W3SnS6Se2 (P3m1); rVV10; bulk elastic modulus 54 GPa
Ag1 In1 Se1 Te1 (P1); optB88-vdW (remark: doubtful: it includes the strain energy of another functional's geometry); alloy formation enthalpy from the R-3m parent compounds AgInSe<sub>2</sub> and AgInTe<sub>2</sub> 8.621 meV atom⁻¹
Hf3 In1 Ti1 (Imm2); r²SCAN; lowest Γ-point phonon frequency excluding acoustic modes (imaginary reported as negative) 53.25 cm-1
Au1 Cu1 Lu10 (I4/mmm), -1.2% [001] uniaxial strain; HSE; computed band-gap energy 0.00 eV